Calculated properties

At the DFT-PBEsol level, Sn<sub>2</sub>Li<sub>2</sub>C<sub>3</sub> (space group #160) (at 2 GPa) shows a change in volume of -2.054 %.
According to DFT-PBEsol, ZnMgO<sub>2</sub> (space group #12) (-2.4% uniaxial strain along [100]) has an energy relative to the unstrained cell of 5.016 meV/atom and a uniaxial stress, positive in tension of -6.502 GPa.
According to HSE06@PBE, Ga<sub>5</sub>AlP<sub>6</sub> (space group #8) (+2% biaxial strain in the (100) plane, other dimensions held) has a calculated smallest direct gap of 2.128 eV.
At the PBE+D3 level, rock-salt CaS (space group Fm-3m) (at 1.5 GPa) shows a calculated band gap of 2.30 eV. Experiment gives CaS (NaCl type, Fm-3m) at ambient pressure a band gap of 4.43 eV (single crystal, 2 K, indirect, X conduction band to Γ valence band).
According to DFT-r2SCAN, Fe<sub>5</sub>Mn (space group #164) (+1.5% biaxial strain in the (0001) plane) has a calculated band gap of 0.00 eV.
At the DFT-PBEsol level, C40 VSi2 (space group P6422) (-2.4% uniaxial strain along [11-20]) shows a density of states within about 0.2 eV of the Fermi level of 0.588 states/eV per atom, an energy relative to the unstrained cell of 9.074 meV/atom and a uniaxial stress, positive in tension of -9.688 GPa.
According to DFT (LDA), pyrite-type PtP<sub>2</sub> (space group #205) has a hole mass (harmonic mean over directions) of 0.221 m_e.
At the MACE-MPA-0 (machine-learned potential) level, TiSiC<sub>2</sub> (space group #186) shows an energy of formation of -0.15 eV per atom.
According to DFT-PBEsol, AlScN<sub>2</sub> (space group #156) has a mean electron mass of 1.04 electron masses.
According to DFT-PBEsol, NiRuSi<sub>4</sub> (space group #166) (at 9 GPa) has a change in volume of -4.748 %.
At the Tersoff (force field) level, GeSi<sub>3</sub> (space group #10) (-1.6% biaxial strain in the (100) plane) shows an energy relative to the unstrained cell of 6.944 meV/atom and a mean in-plane stress, positive in tension of -3.445 GPa.
At the DFT-PBE level, Mn<sub>3</sub>O<sub>4</sub> (space group #227) (at 8 GPa) shows a net moment of 0.08 μB per atom. When Mn3O4 (I41/amd) at ambient pressure is measured, the saturation moment per atom is 0.267 μB (in a field of 10 kOe).